Task: estimate the r2SCAN+U result for HgSc5Cr5F30 (No. 1) (remark: the magnetic order is undecided).
Answer: magnetization M 0.1 μB/atom

Task: estimate the r2SCAN+rVV10 result for YZn3GaBi4 (No. 107).
Answer: magnetization M 0.0 μB/atom

Q: What does DFT-HSE06 give for Sc2MoO5 (No. 14)?
A: The magnetization M is 0.0 μB/atom.

Q: What does DFT-r2SCAN give for Ca2Sc2O5 (No. 55)?
A: The magnetization M is 0.0 μB/atom.